{"formula": "Cu1 Na1 S4 Y2", "sg": "Cmcm", "case": "As substitutional on S (As_S) (next to 2 Cu), with 6.25% arsenic", "xc": "r2SCAN+rVV10", "remark": "doubtful", "net spin moment of the cell [μB]": 0.279, "largest spin moment on one atom [μB]": 0.046}
{"formula": "Bi1 Br6 Sb1", "sg": "C2", "case": "two-dimensional crystal, 2-layer stack", "xc": "r2SCAN+D3(BJ)", "ionization energy [eV]": 6.91}
{"formula": "WSi3C4", "sg": "P3m1", "xc": "PET-MAD-S 1.6 (machine-learned potential)", "shear modulus (Hill average) [GPa]": 104.6, "Young's modulus (Hill average) [GPa]": 271.1, "elastic constant C11 [GPa]": 407.4, "elastic constant C12 [GPa]": 130.3, "elastic constant C13 [GPa]": 101.2, "elastic constant C33 [GPa]": 515.8}
{"formula": "O8 Pb2 Si1 Sn1", "sg": "P2", "xc": "SevenNet-l3i5 (machine-learned potential)", "energy of formation [eV/atom]": -1.39}
{"formula": "α-quartz BeF2", "sg": "P3121", "case": "Li substitutional on Be (Li_Be), with 16.7% lithium", "xc": "WC", "net spin moment of the cell [μB]": 1, "largest spin moment on one atom [μB]": 0.189}
{"formula": "C2 Si1 Ta1", "sg": "P3m1", "xc": "AM05", "density of states within about 0.4 eV of the Fermi level [states/eV per atom]": 0.301}
{"formula": "S1 Se1 Ta1", "case": "two-dimensional crystal", "xc": "PBE", "remark": "doubtful", "work function [eV]": 5.57}
{"formula": "Mg1 O2 Zn1", "sg": "R3m", "case": "(11-20) surface, 4.9-Å-thick slab", "xc": "r2SCAN", "remark": "doubtful: it includes the strain energy of another functional's geometry", "surface energy [J/m2]": 1.33}
{"formula": "IrCoNiSi6", "sg": "I4mm", "case": "(100) surface, 5.7 Å film", "xc": "PBEsol", "density of states within about 0.2 eV of the Fermi level [states/eV per atom]": 0.387}
{"formula": "N2 Ti1 Zr1", "sg": "R-3m", "case": "(11-20) surface, 7.7-Å-thick slab", "xc": "LDA", "surface energy [J/m2]": 3.10}
{"formula": "HfWCN", "sg": "P31m", "xc": "PET-OMAD-S (machine-learned potential)", "volume [Å³/atom]": 11.0}
{"formula": "Ag1 Cd1 Sb3", "sg": "I4mm", "xc": "MACE-MPA-0 (machine-learned potential)", "remark": "doubtful: it includes the strain energy of another functional's geometry", "energy of formation [eV/atom]": 0.14}